Simulation summary

Compound; Symmetry; Functional; Total magnetic moment per atom [Bohr magnetons per atom]
YbHBr; #129; r2SCAN; 0.0
WNCl2; #44; r²SCAN+U+rVV10; 0.0